First-principles data

compound & case & functional & remark & (+2/+1) charge transition level above the VBM of amorphous InGaZn$_4$O$_7$ [eV] \\
\hline
Mg_Hf near the a-HfO$_2$/a-InGaZn$_4$O$_7$ interface & site in the amorphous HfO$_2$ film, 0.7 Å off interface 1, CN = 5 (O) & TASK & one site in one model; a metastable level in HSE06; involves a charge at which the stack's own anions bond to each other; not converged with the cell's size; the same calculation in HSE06 missed its lab check & 0.54 \\